DFT results

r2SCAN ΔSCF run on a-In–Ga–Zn–O with cation ratio In:Ga:Zn = 4:2:3, in the absence of defects (remark: such values missed their lab check; a learned potential made the glass) finished: change in the mean binding-energy difference O 1s less Ga 2p (relative to crystalline β-Ga2O3, mean over 6 quenched samples) = -0.32 eV, change in the mean binding-energy difference O 1s less Ga 2p (relative to crystalline β-Ga2O3, lowest of 6 quenched samples) = -0.37 eV, change in the mean binding-energy difference O 1s less Ga 2p (relative to crystalline β-Ga2O3, highest of 6 quenched samples) = -0.22 eV, 1σ spread of the change in the mean binding energy difference (O 1s − Ga 2p) across 6 quenched samples = 0.06 eV, change in the mean binding-energy difference O 1s less In 3d (relative to crystalline In2O3, mean over 6 quenched samples) = 0.09 eV, change in the mean binding-energy difference O 1s less In 3d (relative to crystalline In2O3, lowest of 6 quenched samples) = -0.02 eV
LAK ΔSCF on r2SCAN geometries run on am-Ga2O3, quenched sample no. 2, free of defects (remark: such values missed their lab check; a learned potential made the glass) finished: Δ[EB(O 1s) − EB(Ga 2p)] (mean binding energies, relative to crystalline β-Ga2O3) = -0.10 eV